Calculated properties

We ran ωB97X-D3(BJ) on the gas-phase protolysis TiFI3 + HF → TiF2I2 + HI and found that its reacting Ti-I bond length in reactant 1 is 2.50 Å, its Mayer bond order of the reacting Ti-I bond in the first reactant is 1.29, its Hirshfeld charge of Ti in the first reactant is 0.33 e, its second reactant's reacting H–F bond length is 0.93 Å and its Mayer bond order in reactant 2 of the H–F bond involved in the reaction is 0.97.
When the product complex for the gas-phase ligand-exchange reaction MoO2I2 + TiCl4 → MoO2ClI + TiCl3I (singlet) is calculated with ωB97X-D3(BJ), the Ti-I internuclear distance for the bond formed in going from reactants to products is 2.86 Å and the Ti-I Mayer bond order (bond formed by the reaction) is 0.53.